First-principles data

Pd2GeBi (Cm), at 2.5 GPa
functional: GGA-PBE
average volume per atom: 19.0 A^3/atom

ordered Hg0.875Zn0.125Se0.375Te0.625 (R3m), +1.5% biaxial strain in the (0001) plane
functional: GGA-PBEsol
calculated energy band gap: 0.00 eV